DFT results

| Compound | Symmetry | System | Functional | Remark | Lowest stable defect charge state [e] |
|---|---|---|---|---|---|
| gallium phosphide (GaP) | - | Rh_Ga center | DD-RSH-CAM | - | -2 |
| InAlP2 | P-4m2 | Ni on In's site | r2SCAN with HSE06 band edges | a further charge may be stable; this method missed its lab check | -2 |
| monoclinic Al7 B1 N8 | Cm | K_B center, atomically ordered alloy | HSE06 | a further charge may be stable | -2 |
| HZO (HfZrO4) | P-1 | Ta_i center, atomically ordered alloy | DD-RSH-CAM | a lower state may be missing; this method missed its lab check | -1 |